| compound | space group | theory | R at λ = 450 nm [%] | R at λ = 550 nm [%] | R at λ = 633 nm [%] | R at λ = 650 nm [%] |
|---|---|---|---|---|---|---|
| YScMo2C3 | Cm | DFT-r2SCAN | 45 | 45 | 45 | 45 |
| tetragonal PtRu<sub>2</sub>Ti<sub>3</sub> | No. 123 | DFT-r2SCAN | 55 | 52 | 52 | 53 |
| orthorhombic IrLaSi<sub>2</sub> | No. 63 | DFT-r2SCAN | 39 | 49 | 49 | 50 |
| Ca3La2Ir2 | C2/m | DFT-r2SCAN | 42 | 44 | 47 | 47 |
| Sc2Pd | P-62m | DFT-r2SCAN | 40 | 39 | 43 | 45 |
| SrPt2Bi2 | P4/nmm | r²SCAN+rVV10 | 38 | 55 | 55 | 54 |
| L12 GeNi<sub>3</sub> | - | DFT-r2SCAN | 60 | 68 | 72 | 72 |
| monoclinic Al<sub>2</sub>Cu<sub>5</sub>Zn<sub>2</sub> | No. 12 | DFT-r2SCAN | 60 | 60 | 62 | 62 |